Calculations on the reaction Ru(PF3)5(g) + 3 CH3CH2I(g) + 15 H2(g) → Ru(s) + 3 C2H4(g) + 5 PH3(g) + 15 HF(g) + 3 HI(g) with CCSD(T) with measured sublimation enthalpies yield a reaction enthalpy at 298 K of 11.86 eV. Calculations on the reaction 4 MoOCl3(g) → Mo(s) + 3 MoCl4(g) + 2 O2(g) with CCSD(T) with measured sublimation enthalpies yield a reaction enthalpy at 298 K of 9.23 eV. Calculations on the reaction Rh(C2H4)2Cp(g) + 5/2 CH3CH(CH3)OH(g) → Rh(s) + 5/2 CH3C(CH3)O(g) + 9/2 C2H4(g) with CCSD(T) with measured sublimation enthalpies yield a reaction enthalpy at 298 K of 1.67 eV.